Computed values

H-terminated Si(111) (one H per surface Si atom), etch step (*Si)GeBr3 + H2O(g) → *SiH + GeBr3(OH)(g) (H2O breaking the last Ge-Si back bond), 1.15 nm² slab model; r2SCAN+rVV10 (remark: its k-points omit Γ, so the gap may be too wide); E_LUMO of the reacted slab (E_vac = 0, any gas product removed): -3.62 eV
α-cristobalite SiO₂(101) at a hydroxyl coverage of 4.9 nm⁻² (one OH per silanol Si), reaction O-H* + GeMe4 → O-GeMe3* + CH4 (first ligand exchange), lateral cell size 1.63 nm²; HSE06-D3(BJ)//r2SCAN+rVV10; post-reaction slab LUMO (vs. vacuum, any volatile product removed): -1.11 eV